{"formula": "AlLaSi", "sg": "P-6m2", "xc": "DFT-r2SCAN", "heat of formation [eV/atom]": -0.7}